At the r2SCAN+rVV10 level, the reaction WF6 → WF5* + F* (dissociative adsorption) on bare TiN(100) (1.16 nm² cell) (remark: not checked against measurements; its electronic state is in doubt; the path was followed in a higher electronic state) shows a reaction energy (from the separated reactants to the product) of -4.99 eV. According to r2SCAN+rVV10, the reaction Si-N + HBr → Si-Br + H-N of one molecule with one Si-N bond in a-SiBCN (8 at.% H, Si28B24N54C8H10 supercell) (one scissile bond of 1.76 Å picked for a low-energy TS, attacked Si centre bearing 4 N, departing N bearing 1 H and 2 Si at 123° and 123° to the scissile bond) (remark: this method missed its lab check on reaction energies; the glass is a bond-switching model; this glass's gap and easiest reactions may be those of defects; the molecule splits at another bond first; the attacked bond doesn't fully break) has a reaction energy (from the free gas and the empty glass, negative if favourable) of -1.05 eV.